DFT results

Within HSE06, the Sc₆ZnAl₅(010) surface [Cmmm] (film thickness 14.2 Å) is found to have a calculated Eg of 0.00 eV.

Hf₂Ti₂VSe₁₀ [C2/m] was studied in r2SCAN+D3(BJ)-ATM, where its DOS near EF (about ±0.4 eV) equals 0.293 states/eV per atom, its DOS spin polarization near EF equals 51.52 % and its largest atomic spin magnetic moment equals 1.467 Bohr magnetons.

Within r2SCAN, the Ir₃Zn₇(100) surface [C2/m] (film thickness 6.7 Å) is found to have a surface formation energy of 1.84 J m⁻².

the ordered GaAs₀.₄Sb₀.₆(100) surface [I-4m2] (film thickness 8.4 Å) was studied in PBEsol, where its ionization energy equals 4.55 eV.

Within BEEF-vdW, the NbRu₄CuAl₄(010) surface [Amm2] (film thickness 8.4 Å) is found to have a DOS near EF (about ±0.2 eV) of 0.474 states/eV per atom.

Within optPBE-vdW, Ta2MoN3 [Pmc21] is found to have a DOS near EF (about ±0.4 eV) of 0.427 states/eV per atom.

the LaNi₂In(10-10) surface [R-3m] (film thickness 7.7 Å) was studied in PBEsol, where its DOS near EF (about ±0.2 eV) equals 0.674 states/eV per atom.

Ta₂WMn [Pmma] was studied in r2SCAN, where its formation energy per atom equals -0.06 eV atom⁻¹.

A neutral germanium-on-zinc antisite defect (8-fold site) in Ru₄Zn₂SnGe [P4/mmm] (32-atom supercell) was studied in r2SCAN, where its average displacement of first-nearest-neighbor atoms away from the defect site equals -0.046 angstrom and its maximum host-atom displacement equals 0.052 angstrom.

Neutral nitrogen in an interstitial position in ordered Ag₃In₀.₂₅Al₀.₇₅ [P4/mmm] (32-atom simulation cell, with respect to the elemental phases) was studied in HSE06 (remark: doubtful: it includes the strain energy of another functional's geometry), where its E_form equals 1.44 eV.

Within r2SCAN+rVV10, the Ga₂BN₂P(100) surface [Imm2] (film thickness 4.8 Å) is found to have an ionization energy of 5.42 eV.

Neutral interstitial lanthanum in LaPd₄Al [Cmmm] (36-atom supercell) was studied in HISS, where its DOS near EF (about ±0.4 eV) equals 0.346 states/eV per atom.

the Y₂Zn₂Al(100) surface [P4/mbm] (film thickness 10.4 Å) was studied in r2SCAN+rVV10, where its DOS near EF (about ±0.2 eV) equals 0.895 states/eV per atom.

the V₄SnC₂Se(11-20) surface [P-6m2] (film thickness 6.2 Å) was studied in rev-vdW-DF2, where its E_vac − EF equals 4.40 eV.

Within HSE06, substitutional manganese on the copper site in Cu₃AsS₄ [P-43m] (substituted fraction x = 1/12) is found to have a total magnetization of the cell of 4.948 Bohr magnetons and a largest atomic spin magnetic moment of 4.341 Bohr magnetons.

Within vdW-DF-cx, CsCl-type YAl is found to have a K0 of 66 GPa.